DFT results

r2SCAN run on cubic TaCoIrZn (F-43m) finished: fractional change in magnetic moment per fractional change in volume = 1.15, bulk modulus −V(∂P/∂V) = 230 GPa
r²SCAN+rVV10 shifted to the HSE06 gap run on H5BNCl (Cmc21) finished: direct optical absorption onset E_onset at 1 μm⁻¹ = 7.41 eV, calculated optical absorption onset relative to E_g = 0.21 eV, direct optical absorption onset E_onset at 10 μm⁻¹ = 8.02 eV, linear absorption coefficient (direct transitions, 589 nm) = 0.00 per μm, ideal solar conversion efficiency of a 0.5 micron thick PV cell without phonon-assisted absorption = 0.0 %